First-principles data

| formula | system | functional | remark | segregation energy from a substitutional site in bulk Al3Sc (negative if bound) [eV] |
|---|---|---|---|---|
| Ti-for-Al substitution at the Σ3 (112)[1-10] STGB of L1_2 Al3Sc | solute on the roomiest Al site, 1.64 nm² of boundary per solute atom | r2SCAN meta-GGA | not checked against measurements | -0.07 |